Calculated properties

[r2SCAN+rVV10] CdSnSeBr2 [Pnma]: calculated band gap = 1.6 eV
[DFT (r2SCAN)] BaO4PbRa [No. 123]: calculated band gap = 1.5 eV
[DFT (r2SCAN)] LaSI [R-3m]: calculated band gap = 2.9 eV
[DFT (r2SCAN)] Ba3SrCuO5 [Cmcm]: calculated band gap = 1.1 eV